First-principles data

Calculations on interstitial C near the interface of SiO2 on the polar faces of 4H-SiC (model 3) (5.4 Å into the 4H-SiC from interface 2, the C face, (000-1), of 4H-SiC against SiO2, bonded to 1 C + 2 Si at charge +2, bonded to 4 Si at charge -2) with TASK (remark: one site in one model; the defect moves or rebonds away from this site; its depth differs with its charge; the same calculation in HSE06 missed its lab check) yield an effective correlation energy U (charge -1) of 0.13 eV.